First-principles data

formula & case & functional & remark & lower bound on log10 of the TiN(100):SiO2 uptake-rate ratio at 150 °C & lower bound on log10 of the TiN(100):SiO2 uptake-rate ratio at 250 °C & lower bound on log10 of the TiN(100):SiO2 uptake-rate ratio at 350 °C & upper end of the estimated range of log10 of the TiN(100)-to-SiO2 uptake rate ratio at 150 °C & upper end of the estimated range of log10 of the TiN(100)-to-SiO2 uptake rate ratio at 250 °C & upper end of the estimated range of log10 of the TiN(100)-to-SiO2 uptake rate ratio at 350 °C \\
\hline
bare TiN(100) versus amorphous SiO2 with 4.1 OH per nm² & initial uptake of trimethylindium with no inhibitor, precursor at 10 Pa & transition-state theory on r2SCAN+rVV10 (no better than guessing on published processes) & this method missed its lab check on sticking probabilities; first steps on ideal surfaces, not a film's selectivity; one patch of a glass that a learned potential made; the limits are for a further step that takes 1 s or no time; the slab has a lower form; this approach missed its lab check on selectivity & -4.1 & -6.8 & -7.6 & 0.0 & 0.1 & 0.4 \\